Computed values

compound & symmetry & theory & remark & net magnetic moment [μB/atom] \\
\hline
LaRhTl5 & P4/mmm & r²SCAN & - & 0.0 \\
Ra$_{2}$TeF$_{2}$ & P$\bar{3}$m1 & r²SCANh & - & 0.0 \\
TiNb2Sn & Ama2 & PBE & - & 0.0 \\
RbAuUNTe & P4/nmm & r²SCAN & the magnetic order is undecided & 0.0 \\
MoCs$_{2}$ICl$_{5}$ & C2 & r²SCAN+U+rVV10 & - & 0.0 \\
SbI$_{3}$Cl$_{6}$ & Pmmn & HSEsol & - & 0.0 \\
CaCO3 & Cmcm & r²SCAN & - & 0.0 \\
Mn$_{2}$BaH$_{6}$ & P6/mmm & r²SCAN & - & 0.0 \\
N$_{3}$S$_{20}$AsCl$_{4}$ & P1 & r²SCAN+D4 & - & 0.0 \\
silver tetraiodobismuthate & P2/m & HSE06 & - & 0.0 \\
AgCdInI6 & C2 & PBE & - & 0.0 \\
Os$_{5}$Nb$_{3}$H$_{2}$ & Cmmm & r²SCAN & - & 0.0 \\